At the r2SCAN+rVV10 level, the Mo(CO)6/β-Si3N4(0001) adsorption system with site densities of 6.0 per nm² for NH2 and 6.0 per nm² for NH (molecular adsorption, coverage 0.67 nm⁻²) shows a shortest nonbonded distance from adsorbate O to surface H of 2.50 Å.

At the r2SCAN+rVV10 level, SiPh(OMe)3 adsorbed on Si(100)-(2×1), with one H on each dimer atom (intact molecule, surface coverage 0.42 nm^-2) shows a shortest nonbonded distance from adsorbate O to surface H of 2.55 Å.

According to r2SCAN+rVV10, H<sub>2</sub>O on Ge(111) terminated by one H atom per surface Ge atom (intact molecule, surface coverage 0.80 nm^-2) has a shortest nonbonded distance from adsorbate O to surface H of 2.63 Å and a largest change in O-H bond length on adsorption of 0.002 Å.

According to r2SCAN+rVV10, (3-aminopropyl)triethoxysilane adsorbed on Si0.5Ge0.5(100)-(2×1), with one H on each dimer atom (coverage 0.41 per nm², intact) (remark: one random arrangement of the alloy) has a shortest nonbonded distance from adsorbate O to surface H of 2.41 Å.